DFT results

| Crystal | Space group | Theory | Single-layer electron affinity [eV] | Vertical distance between the top and bottom atoms of a layer [Å] | Interlayer distance in the bulk crystal [Å] | Closest atomic contact between neighboring layers [Å] |
|---|---|---|---|---|---|---|
| LiIn(IO3)4 | P-1 | r2SCAN+rVV10 | 3.47 | 7.01 | 8.51 | 2.64 |